At the r²SCAN level, Sn substituting for Al in Na2Al2SSe3 (C2) (1 in 8) (remark: doubtful) shows a theoretical largest gap near E_F of 1.458 eV.